According to optB88-vdW//rev-vdW-DF2, surface decomposition of CH3C(CH2)(CH3)N* to CH3C(CH2)CH3* + N* on the Si termination of tetragonal-phase MoSi2(112) (remark: the same calculation in rev-vdW-DF2 missed its lab check; the surface itself rearranges) has an activation barrier from the adsorbed reactant of 0.74 eV.
At the r²SCAN+rVV10 level, the etch step (*O)SiCl3 + HCl(g) + H2O(g) → *OH + H2O(g) + SiCl4(g) (HCl breaking the last Si-O back bond, with H2O as the proton's relay; once the site has reacted with 1 HCl) on OH-terminated α-quartz SiO2(0001) (geminal silanols, 9.7 OH/nm²) (1.44 nm² cell) (remark: a lower adsorbed state, with the proton already passed, may exist) shows a zero-point correction to the activation barrier (from the adsorbed state) of -0.11 eV and a zero-point correction to the co-adsorption energy of both molecules before reaction of 0.15 eV.
According to PBEsol on r²SCAN geometries, an extra Co atom in borosilicate glass with four B to 15 Si (charge +1, Fermi level at mid-gap, mean over cells' lowest sites) (remark: not checked against measurements; the glass is a bond-switching model) has a solution energy (against bulk Co) of 3.70 eV and a solution energy (against a free Co atom) of -2.12 eV.
At the HSE06-D3(BJ)//r²SCAN+rVV10 level, the etch step NF3(g) → F (on 1 Ti) + NF2 (on 1 Ti), where the NF2 is held only through its F, with no bond from its N to the surface (NF3 breaking its N-F bond) on (001)-oriented tetragonal SrTiO3 with a clean TiO2-terminated surface (1.21 nm² cell) (remark: not checked against measurements; a far lower form of the product probably exists; its electronic state is in doubt) shows a reaction energy (from the separated reactants to the product) of -0.39 eV.
At the ωB97M-V without VV10//ωB97X-D3(BJ) level, gaseous ZrMe4 (name: tetramethylzirconium) shows a dipole moment of 0.00 D.
At the r²SCAN on r²SCAN+rVV10 geometries level, a slab model of the monoclinic Hf0.5Zr0.5O2 (011) surface (P21/c, free-standing, 8 cation layers) (Hf and Zr in alternate planes, bare) (remark: not checked against measurements) shows a surface energy (mean of both faces) of 1.67 J/m², an energy relative to the bulk monoclinic (P21/c) phase of 488.7 meV per cation and a magnitude of the difference between its faces' vacuum levels of 0.00 eV.
According to RPBE//r²SCAN+rVV10, the reaction Br* + H* → HBr(g) (recombinative desorption) at the two atoms of one dimer (Ge-Br and Ge-H) on otherwise H-terminated Ge(001)-(2×1) (2.56 nm² cell) (remark: not checked against measurements) has a reaction energy (to the separated products) of 1.59 eV, a reaction energy (to the adsorbed products, before desorption) of 1.61 eV and a desorption energy of the gaseous product of -0.01 eV.
At the PBE0-D3(BJ)//ωB97X-D3(BJ) level, Sn⁻ formation from gaseous Sn(CF3) by electron attachment with loss of neutral CF3 (remark: not checked against measurements) shows a thermochemical threshold energy at 0 K of 0.94 eV.
According to r²SCAN+rVV10, Ba-alloyed SrTiO3 perovskite with 4 Ba on the Sr sublattice per 8 formula units (one quasi-random cell, (001) film at +2% biaxial strain, space group Ama2) (remark: not checked against measurements; for one orientation of the dopants) has an effective coordination number of Ba of 11.8, a largest displacement of Ba from its ideal site of 0.12 Å, a mean bond length of Ti of 1.940 Å, a shortest bond of Ti of 1.848 Å, an effective coordination number of Ti of 5.2 and a largest displacement of Ti from its ideal site of 0.23 Å.
At the harmonic transition-state theory on RPBE//rev-vdW-DF2 level, the SiH3CH3* → CH3* + SiH3* step on the Ni-terminated (100) facet of δ-Ni2Si, indexed with b < a < c (remark: it probably has a faster way to split; an earlier saddle may be higher) shows a log10 of the forward rate constant in s⁻¹ (200 °C) of 1.2, a log10 of the forward rate constant in s⁻¹ (300 °C) of 3.2, a log10 of the forward rate constant in s⁻¹ (400 °C) of 4.6, a log10 of the backward rate constant in s⁻¹ (300 °C, per site at unit coverages) of 5.4 and a log10 of the reaction probability per collision from the gas (300 °C) of -4.3.
At the ωB97M-V without VV10//ωB97X-D3(BJ) level, gaseous Cu(nacnac)(NH3) (name: ammine(N,N'-dimethyl-2,4-pentanediiminato)copper) (remark: not checked against measurements) shows a mean static electronic polarizability of 22.0 Å³.
At the harmonic transition-state theory on rev-vdW-DF2 level, on Co(0001), the step Co(cyclo-C(CHCH3)CHCHCHCH)(a) → Co(a) + cyclo-C(CHCH3)CHCHCHCH(a) (remark: this method missed its lab check on barriers) shows a log10 of the forward rate constant in s⁻¹ (200 °C) of 10.2, a log10 of the forward rate constant in s⁻¹ (300 °C) of 10.6, a log10 of the forward rate constant in s⁻¹ (400 °C) of 10.9 and a log10 of the backward rate constant in s⁻¹ (300 °C, per site at unit coverages) of 9.8.
According to r²SCAN+rVV10//rev-vdW-DF2, the elementary step CHCCHC* → 2CHC* on the Ir(211) surface (remark: the same calculation in rev-vdW-DF2 missed its lab check) has an activation barrier from the adsorbed reactant of 1.43 eV.
At the binary-encounter-Bethe (BEB) theory on Hartree-Fock orbitals with an ωB97M-V threshold level, gaseous InBr3(PMe3) (name: tribromo(trimethylphosphine)indium) (remark: not checked against measurements) shows a peak total electron-impact ionization cross section of 26.7 Å² and an electron energy at the peak of the ionization cross section of 68 eV.
According to r²SCAN+rVV10, a top Y atom (originally bonded to 8 F) carrying 2 Cl (the surface has 2 F fewer) on (010) surface of YF3 (1.66 nm² cell) has a Bader charge of the Y atom of 2.40 e, a total Bader charge of the ligands of -1.50 e, an outward displacement of the Y atom of 0.02 Å, a length of the Y atom's shortest bond to the surface of 2.21 Å and a number of the Y atom's remaining bonds to the surface of 7.
According to ωB97M-V//r²SCAN+rVV10 with a CCSD(T) cluster correction, the reaction SiH2(g) + H* → SiH3* (insertion in a surface bond) at a surface Si atom on H-covered (11-20) surface of 4H-SiC (1.07 nm² cell) (remark: not checked against measurements; a structure isn't fully relaxed) has an adsorption energy before reaction (negative if bound) of -0.80 eV and a reaction energy (from the separated reactants to the product) of -2.41 eV.